compound; space group; method; computed band gap [eV]
cubic Gd3Co4Ge13; Pm-3n, #223; r²SCAN; 0.00
SrYMg4; F-43m; r²SCAN; 0.00